Calculated properties

When one Ne atom in amorphous LaAlO3 (at one cell's bottleneck, in a ring of 1 Al, 3 La and 4 O atoms, centred 1.68 Å from the nearest atom of the undisturbed glass, closest contact Ne to O 2.40 Å) is calculated with r2SCAN+rVV10 (remark: a learned potential made the glass; bonds of the glass change), the hop length d over the migration barrier is 4.4 Å, the net displacement of the most displaced host atom in the barrier-crossing event is 0.2 Å, the ΔE‡ for that one hop from the shallower to the deeper site (coarser settings) is 0.91 eV and the ETS − E(deeper site) for that single hop at coarser settings is 1.17 eV.

When Sn replacing W at the (211) twin in C11b-structured WSi2 (substituting on the most open W site, one solute atom per 0.85 nm²) is calculated with r2SCAN (remark: not checked against measurements), the E_seg relative to a substitutional site in bulk WSi2 (negative if bound) is -1.29 eV.

We ran r2SCAN on HSE06 geometries on Ca on Al's site next to Zr on Al's site in α-Al2O3 (space group R-3c) (charge +1, spin 1/2, about C1 symmetry, nucleus: O with 4 Al at 1.86 to 1.98 Å, 2.61 Å from the atom with the most spin) (remark: in a test radical the isotropic part was over 25% off the all-electron value) and found that its isotropic hyperfine interaction with the oxygen-17 nucleus is -5.00 MHz and its axial component of the ¹⁷O hyperfine tensor, (A∥ − A_iso)/2 is -6.19 MHz.

We ran ωB97M-V/SMD//B3LYP-D4 on the Si(OH)2-Si + ClO⁻ reaction (aqueous Si-Si oxidation, Si(100) modeled as an edge of the H-terminated Si10 cage) (3 further explicit waters, etchant at 1 mol/L, one-step oxidation) (remark: this method missed its lab check; only the oxidant's O transfer was searched, and its Cl transfer may be much faster) and found that its largest free energy barrier at 25 °C measured from the reactants or any preceding minimum is 31.9 kJ mol⁻¹, its log10 of the Eyring rate constant per bond (s⁻¹) at 25 °C and 1 M etchant is 7.2 and its log10 k_Eyring (second order, per bond, k in L mol⁻¹ s⁻¹, dilute limit, 25 °C) is 7.2.

When substitutional Mn on the Al sublattice at the Al3Sc(111)/Si-terminated 3C-SiC(111) coincidence interface (one solute atom per 1.16 nm², matched at 4:13 surface cells, rotated by 13.9°, SiC strained by 4.1% and 4.1%) is calculated with RPBE (remark: not checked against measurements; an idealized interface, with no sites tried inside the SiC), the solute segregation energy to the energetically preferred site from a substitutional site in bulk Al3Sc (negative if bound) is -0.22 eV.

We ran r2SCAN+rVV10 on a C atom (in C2H6GaO3; bonded to 3 H and O) of the adsorbed product of the step O-GaMe2* + O3 → O-GaMe(OOOMe)* (earlier: GaMe3 binds at O-H and loses Me as CH4) on α-cristobalite SiO2(101) with 4.9 single silanols per nm² (coverage 0.61 per nm²) (remark: the product may have lower forms) and found that its carbon–hydrogen bond length is 1.09 Å, its carbon–oxygen bond length is 1.42 Å and its vertical distance above the highest heavy atom of the adsorbate-free surface is 1.2 Å.

We ran PBEsol on the band of the W-F stretch of F bonded to Mo and W (mixed with the antisymmetric Mo-F stretch of F bonded to Mo and W; 3 modes per cell) at the reacting site after the step MoF6 → MoF5* + F* on uncovered (110) face of tungsten (1.1 nm² cell) (remark: such values missed their lab check in r2SCAN+rVV10; the product may have lower forms) and found that its harmonic vibrational frequency (intensity-weighted average) is 321 cm-1.

When S_Sb substitutional defect at a 30° Shockley partial with Ga core in cubic gallium antimonide (space group #216) (Burgers vector 1/6⟨112⟩, line along ⟨110⟩, glide plane (111), core structure: glide set, with its core atoms paired along the line, one defect per 17.3 Å of line) is calculated with HSE06 on r2SCAN geometries (remark: the same calculation in r2SCAN missed its lab check in Si; includes the potential of a charged line, which depends on the cell; an electronic state is unsure), the binding energy to the dislocation in charge state +1 (positive = attractive) is 0.50 eV.

When an O atom (bonded to 3 Hf at 2.02 to 2.23 Å; 0.6 Å from the defect's centre; 3.7 Å into the amorphous HfO2 from the interface) at an O vacancy (charge +2; 3.7 Å into the amorphous HfO2 from the interface) in a stack of amorphous HfO2 film on amorphous InGaZn4O7 is calculated with r2SCAN ΔSCF on HSE06 geometries (remark: atoms' shifts narrowly missed their lab check; one small model of the interface; includes a wider rearrangement of the stack; atoms move off their sites; the defect has rebonded away from its first site), the O 1s BE shift vs. the same atom without the defect is 0.83 eV.

When the aqueous reaction H15FSi10 (SMILES F[Si]12[SiH2][SiH]3[SiH2][SiH]([SiH2][SiH]([SiH2]3)[SiH2]1)[SiH2]2) + HOCl → HCl + H15FOSi10 (SMILES F[Si]12O[SiH2][SiH]3[SiH2][SiH]([SiH2][SiH]([SiH2]3)[SiH2]1)[SiH2]2) (undissociated molecules at 1 mol/L in pure water, no explicit solvent) is calculated with r2SCAN-D4/SMD//B3LYP-D4 (remark: checked against only a few measurements), the ΔG of reaction (25 °C) is -407.2 kJ mol⁻¹.

We ran HSE06 on r2SCAN geometries on an O atom (bonded to 3 Ga; 3.95 Å from the defect) at an O vacancy holding two H (charge +2; as one H on metal and a hydroxyl; the missing O was bonded to 2 In and 2 Ga; nearest metals Ga at 2.0 Å, In at 2.3 Å, Ga at 2.3 Å, In at 3.0 Å and In at 3.3 Å) in a-In-Ga-O (cation ratio In:Ga = 1:1) (remark: such values missed their lab check; a learned potential made the glass) and found that its ¹⁷O NMR quadrupolar coupling parameter C_Q is 5.81 MHz.

We ran rev-vdW-DF2 on the band of the bend of SiH bonded to Ge and two Si (2 modes per cell) at the reacting site after the step SiH2Cl2(g) → SiH2Cl* + Cl* (at two bonded surface atoms (bare Si and bare Ge)) on otherwise H-covered Si(110) (1.3 nm² cell) (remark: not checked against measurements; the product may have lower forms) and found that its infrared band strength per cell for out-of-plane polarisation is 1.9 km/mol.

We ran r2SCAN+rVV10 on a cluster of 2 cobalt atoms on hydroxylated monoclinic HfO2(-111) with 2.3 terminal OH per nm² and 2.3 bridging OH per nm² (lowest form found, unreacted with the surface) (remark: this method missed its lab check) and found that its binding energy per atom relative to isolated adatoms (positive = bound) is 0.58 eV, its adatom detachment energy (one atom, final state an isolated adatom) is 1.17 eV and its average binding energy per atom of the supported cluster, free-atom reference (positive = bound) is 2.69 eV.

When a C dopant on an O site (C(O)) in baddeleyite (zirconia) (on the O site with 3 Zr neighbours at a mean 2.09 Å, net spin 1 μB at charge +5 and 0 μB at charge +4, in a metastable form at charge +4) is calculated with DD-r2SCAN (remark: it has rearranged away from the named sites; one charge is never the lowest (negative U); such barriers missed their lab check, and real ones can be far lower), the Marcus-theory energy barrier to electron capture, initial charge +5 is 0.20 eV.

We ran r2SCAN-D4/SMD//B3LYP-D4 on acid hydrolysis of the Si–C bond in the low-k organosilicate cluster model Si(OH)3-CH3 by aqueous H3O⁺ (1 further explicit water, etchant at 1 mol/L, dissociative path) (remark: this method missed its lab check; with so few waters the separated reactants lie too high, so the etchant seems too reactive) and found that its Gibbs free energy of the reactant complex relative to the separated reactants at 25 °C is 15.8 kJ mol⁻¹, its Gibbs energy of the first transition state relative to the separated reactants (Si-C breaks and H transfer, 25 °C) is 147.0 kJ/mol, its Gibbs energy of the first intermediate relative to the separated reactants (with the bond broken and nothing in its place, 25 °C) is 123.4 kJ/mol, its ΔG(separated reactants → intermediate 2) at 25 °C (bond cleavage with no replacement) is 128.3 kJ mol⁻¹ and its ΔGPC relative to isolated reactants (T = 25 °C) is -44.8 kJ mol⁻¹.

When a free-standing (100) slab of polar orthorhombic (Pca21) Hf0.5Zr0.5O2 with 6 cation layers (polar axis c, Hf and Zr in alternate planes, 1×2 cell, bare, doped with 1 Mg for Hf and 1 O vacancy per 51 Å² cell, dopants in the second cation layer at the face with the lower vacuum level before doping) is calculated with r2SCAN+rVV10 (remark: not checked against measurements; the k-mesh can miss a band edge), the ionization energy of the face with the higher pre-doping vacuum level is 7.59 eV, the IE at the face with the lower vacuum level in the undoped film is 7.65 eV, the electron affinity on the side that had the higher vacuum level in the undoped film is 3.43 eV, the χ, face with the lower vacuum level pre-doping is 3.50 eV and the calculated E_gap (counting any surface states) is 4.16 eV.

We ran PBEsol on amorphous Ir50Ti50 (melt-quenched) (remark: a learned potential made the glass) and found that its minimum Ir–Ir interatomic distance is 2.55 Å, its shortest d(Ir–Ti) is 2.35 Å and its minimum Ti–Ti interatomic distance is 2.61 Å.

We ran r2SCAN on cubic copper(I) iodide (space group #216) (in tension along [100], other stresses relaxed) (remark: past the first instability in r2SCAN) and found that its minimum Cu–I distance at maximum stress among atoms that are neighbors in the unstrained crystal is 3.13 Å and its maximum Cu–I bond length at peak stress (bonds as defined in the unstrained crystal) is 3.13 Å.

When Zn on La's site in hexagonal La2O3 (space group P-3m1) (charge +1, spin 1, about Cs symmetry, nucleus: La with 7 O at 2.30 to 2.70 Å, 2.7 Å from the atom with the most spin, mean of 2 alike) is calculated with r2SCAN on HSE06 geometries (remark: a lower, rearranged state exists; the isotropic part lacks core polarization), the isotropic part of the ¹³⁹La hyperfine tensor is -2.68 MHz and the b(¹³⁹La) (A∥ = a_iso + 2b) is 13.5 MHz.

We ran transition-state theory on r2SCAN+rVV10 on Sn/Zn(0001) (single adatom, B step, triangular microfacet) (remark: this method missed its lab check on barriers; the prefactor is assumed, and may be tenfold off) and found that its step-edge exchange rate per path for adatom descent at 25 °C is 1.3e+07 s⁻¹, its step-edge exchange rate per path for adatom descent at 100 °C is 1.4e+08 s⁻¹, its step-edge exchange rate per path for adatom descent at 250 °C is 1.9e+09 s⁻¹ and its step-edge exchange rate per path for adatom descent at 400 °C is 8.4e+09 s⁻¹.

We ran ωB97M-V/C-PCM//B3LYP-D4 on Si–Si oxidation by HO2⁻(aq) in silicon modeled as the Si(SiH3)(OH)2-SiH3 cluster (4 further explicit waters, etchant at 1 mol/L, multistep oxidation) (remark: this method missed its lab check) and found that its Gibbs free energy of the reactant complex relative to the separated reactants at 25 °C is -22.2 kJ mol⁻¹, its G(TS1) − G(separated reactants) for Si–O formation at 25 °C is 6.4 kJ mol⁻¹, its Gibbs free energy of the intermediate (adduct) relative to the separated reactants at 25 °C is -8.4 kJ mol⁻¹, its ΔG(TS2) vs. separated reactants (Si–O formation, Si–Si and O–O scission, H transfer, 25 °C) is 4.9 kJ mol⁻¹ and its ΔGPC relative to isolated reactants (T = 25 °C) is -570.9 kJ mol⁻¹.

We ran r2SCAN on the O-O pair (O(As)–O(As)) in zinc-blende gallium arsenide (space group #216) (charge +2, C2v symmetry, local vibrational mode: the highest of 6, shared by the defect's O and O) and found that its fraction of the mode's kinetic energy on the other of the two defect O atoms is 0.47, its mode kinetic energy fraction on one of the two defect O atoms is 0.46, its fractional contribution to the mode kinetic energy from a Ga neighbour 1.99 Å away from the O of the defect is 0.04 and its displacement angle θ relative to ⟨111⟩ (other O of the two in the defect) is 10 deg.

When Cd-substituted GaAlAs2 (P-4m2, 3.12% of Ga atoms replaced, dopant density 3.4×10²⁰ cm⁻³) (ordered alloy, periodic array of neutral dopants, at the undoped r2SCAN lattice, site symmetry -42m) is calculated with r2SCAN (remark: not checked against measurements), the average distance from Cd to its nearest neighbors is 2.587 Å, the off-centre displacement of cadmium is 0.00 Å and the mean nearest-neighbour distance at the substitution site in the pristine host is 2.460 Å.

When polar o-Hf0.75Zr0.25O2 with 12.5% of the cations replaced by Gd and 3.12% of the O sites left vacant as compensation (stress-free, one quasi-random Hf21Zr7Gd4O62 cell, uniform polarization reversal with the polar and spacer layers swapping roles) is calculated with PBEsol (remark: not checked against measurements), the ferroelectric switching barrier is 46.0 meV per formula unit, the total energy change on polarization reversal with the dopant configuration frozen is 44.5 meV per formula unit and the half of the polarisation reversal 2P_s along the c-axis is 41.2 μC/cm2.

When an O atom (neighbours Zn at 1.97 Å (which has 4 O), In at 2.08 Å (4 O), In at 2.16 Å (5 O), In at 2.55 Å (6 O); 3.02 Å from the defect) at interstitial H (charge -1; as H on metal; nearest metals Zn at 1.7 Å, In at 2.0 Å, Zn at 2.7 Å, In at 2.8 Å and Zn at 2.9 Å) in amorphous In-Zn oxide (In:Zn = 1:2) is calculated with LAK on r2SCAN geometries (remark: such values missed their lab check; a learned potential made the glass; usually not the lowest form at this charge; includes a lasting rearrangement of the glass; the sign means little, as η is near 1), the ¹⁷O NMR quadrupolar coupling parameter C_Q is -1.33 MHz and the ηQ is 0.93.

When a Fe dopant on a C site (Fe(C)) in 4H-silicon carbide (space group #186) (4H polytype, quasi-cubic (k) C site, charge +1, 1 unpaired electron, Fe relaxed off the site, like an interstitial beside a vacancy, no free-carrier scattering, 1e20 defects/cm³, averaged over directions) is calculated with r2SCAN + T-matrix and Boltzmann transport (remark: this method missed its lab check on dopants that give free carriers; the defect's scattering is probably a little low; leaves out scattering by the defect's spin or reorientation; may not be converged in the phonon mesh), the relative decrease in lattice thermal conductivity κL at 300 K is 66 % and the additional thermal resistivity at 300 K is 4.5 m K/kW.

When the reaction of the F⁻ anion with SiF3–OSi(OH)3 (model compound for SiO2) that cleaves the Si–O linkage in water (1 further explicit water, etchant at 1 mol/L, associative path) is calculated with PBE0-D3(BJ)/SMD//B3LYP-D4 (remark: this method missed its lab check; with so few waters the separated reactants lie too high, so the etchant seems too reactive), the ΔGPC relative to isolated reactants (T = 25 °C) is -64.3 kJ mol⁻¹.

When Ti diffusion by exchange with a vacancy in cubic AlIr (space group #221) (on Al's site, paired with a vacancy of Al) is calculated with optB86b-vdW on r2SCAN geometries (remark: not checked against measurements; activation energies built on it missed their lab check), the barrier to long-range 3D migration is 3.32 eV and the highest saddle-point energy for solute jumps, relative to the most stable solute–vacancy pair is 3.32 eV.

When a Ga atom (bonded to 5 O; 2.79 Å from the defect) at interstitial H (charge -1; as a hydroxyl; nearest metals Ga at 2.3 Å, Ga at 2.8 Å, Ga at 2.8 Å, Ga at 2.8 Å and Ga at 3.2 Å) in amorphous In-Ga oxide (In:Ga = 1:5) is calculated with r2SCAN (remark: not checked against measurements; a learned potential made the glass; the structure isn't a minimum in HSE06; metals trap two of the electrons, and in HSE06 such forms are almost never as stable as charge +1; without the cell's charged background, about 0.2 eV higher per unit of positive charge; with the core hole its sign may differ), the Ga 1s BE shift (initial state only) vs. mean Ga BE of the defect-free film is -0.20 eV and the initial-state contribution to the Ga 1s binding energy shift, referenced to the same atom with no defect present is -0.15 eV.

When the V_Ga-H complex near the interface of Al2O3 on GaN(0001) (0.8 Å into the GaN from interface 1, the Ga face, (0001), of GaN against Al2O3) is calculated with HSE06 (remark: one site in one model; the defect moves or rebonds away from this site; includes a wider rearrangement of the stack; not checked against measurements), the H binding energy at fixed charge state q = +4 (free-atom reference, positive = bound) is 4.50 eV, the H binding energy at fixed charge state q = +3 (free-atom reference, positive = bound) is 3.92 eV, the H binding energy at fixed charge state q = +2 (free-atom reference, positive = bound) is 4.21 eV, the H binding energy at fixed charge state q = +1 (free-atom reference, positive = bound) is 3.58 eV, the Eb vs. free H atom (EF = EV of GaN, positive when bound) is 4.50 eV and the Eb vs. free H atom (EF = Ev + Eg/2 in GaN, > 0 if bound) is 4.76 eV.

We ran rev-vdW-DF2 on the reaction AlH(CH3)2* → AlH(CH3)* + CH3* on Al-terminated Al3Ti(110) precovered with 15.0 F per nm² (1.4 nm² cell) (remark: the layer has a lower arrangement that the search missed; the barrier may be too high, as the path starts above the reactants' lowest state; the saddle has no imaginary mode on a rigid slab; the surface itself rearranges; the layer rearranges into a higher form than its reference, and a lower one may exist; may include a further rebuilding of the surface; the saddle is mainly another motion than the bond's breaking) and found that its Al-C bond length in the transition state (breaking bond) is 2.36 Å, its net QTAIM charge on the adsorbate in the transition state is 0.13 e and its zero-point energy contribution to the forward activation barrier is 0.00 eV.

When the gas-phase formation of Ru(C2H5)Cl3 and Zn(C2H5)Cl from RuCl4 and Zn(C2H5)2 via ligand exchange is calculated with r2SCAN-D4 on a saddle from the learned potential OrbMol-v2 (remark: not checked against measurements; DFT didn't confirm this saddle; a ground state's spin is unsure), the electronic energy of the singlet transition state relative to the separated reactants is -24.2 kJ mol⁻¹.